Computed values

Task: estimate the r²SCAN result for Rb2ZrSi3O9 (P63/m).
Answer: density 3.67 g/cm³, energy above competing phases -24 meV/atom and cohesive energy 6.19 eV/atom

Q: What does Boltzmann equation in r2SCAN+U give for MgNi4O8 (R-3m) (temperature: 300, grain: 1)?
A: The mean width of the phonons, as a share of their frequency, at 300 K by the Boltzmann equation in r2SCAN+U is 0.64 % and the share of the lattice thermal conductivity that is tunnelling between modes at 300 K by the Boltzmann equation in r2SCAN+U is 1.08 %.